{"formula": "RbTlSnSe3", "sg": "C2/m", "case": "119Sn Mössbauer spectrum", "xc": "r²SCAN+rVV10", "δ(Sn) relative to CaSnO3 or SnO2 [mm/s]": 1.52, "ΔEQ(Sn) [mm/s]": 1.02, "Vzz(Sn) [×10²¹ V/m²]": -11.3, "EFG asymmetry parameter η at the Sn site": 0.74}
{"formula": "PbAc2S4", "sg": "I-42d", "xc": "r²SCAN shifted to the HSE06 gap + SOC", "ordinary refractive index at 589 nm": 3.03, "refractive index nc at 589 nm": 2.95}
{"formula": "Pd14CuBi", "sg": "Amm2", "xc": "DFT-r2SCAN", "number of electrons in occupied 4d states per Pd atom": 9.3, "normalized first moment of the occupied Pd 4d projected density of states about EF [eV]": -2.47, "number of electrons in occupied 3d states per Cu atom": 9.8, "normalized first moment of the occupied Cu 3d projected density of states about EF [eV]": -2.23, "number of electrons in occupied 6s states per Bi atom": 1.7, "normalized first moment of the occupied Bi 6s projected density of states about EF [eV]": -11.65}
{"formula": "Y2AgIn3", "sg": "Fmmm", "xc": "DFT-r2SCAN", "average QTAIM charge of Y [e]": 1.53, "average QTAIM charge of Ag [e]": -0.88, "average QTAIM charge of In [e]": -0.72}
{"formula": "La4ScAg", "sg": "P4/mmm", "xc": "DFT-r2SCAN", "atomic volume [A^3/atom]": 32.6}
{"formula": "Sr4Ir2Ga3", "sg": "C2/m", "xc": "DFT-r2SCAN", "unscreened Drude ħω_p [eV]": 2.92, "minimum Drude plasma frequency over polarization directions [eV]": 2.14, "lowest plasmon energy [eV]": 11.10, "plasmonic figure of merit −ε′/ε″ at 633 nm": 0.34, "solar energy absorption of an opaque layer [%]": 47, "visible transmittance T_vis at a film thickness of 10 nm [%]": 42}
{"formula": "AgAuTe2S2", "sg": "P2/c", "xc": "r²SCAN+rVV10", "average QTAIM charge of Ag [e]": 0.30, "average QTAIM charge of Au [e]": 0.03, "average QTAIM charge of Te [e]": 0.34, "average QTAIM charge of S [e]": -0.51}
{"formula": "C10H18MnN4O10", "sg": "C2/m", "xc": "r²SCAN+U+rVV10 shifted to the HSE06 gap", "computed onset–gap separation (E_onset − E_gap) [eV]": 2.20, "E_onset (direct absorption, α = 10/μm) [eV]": 5.21, "α_dir(589 nm) [per μm]": 0.00, "ideal PCE at 0.5 μm absorber thickness (direct transitions only) [%]": 1.6}